Simulation summary

| Crystal | Space group | System | Method | Remark | Result |
|---|---|---|---|---|---|
| a-SiO2 (4.1 OH/nm²) | - | band of the bend of OH bonded to Si (the highest in wavenumber of 3 such; one mode per cell) at the reacting site before the step O-H* + SiMe3(OMe) → O-SiMe2(OMe)* + CH4, 1.5 nm² cell | rev-vdW-DF2 | such values missed their lab check in r2SCAN+rVV10; one small patch, and a learned potential made the glass | harmonic normal-mode frequency 1074 1/cm |
| ZrSi2 | Cmcm | Nb diffusing by the vacancy mechanism, on Zr's site, paired with a vacancy of Zr, axes c < a < b | RPBE on r²SCAN geometries | the same calculation in r2SCAN missed its lab check | E_a for diffusion at constant c_v 4.79 eV |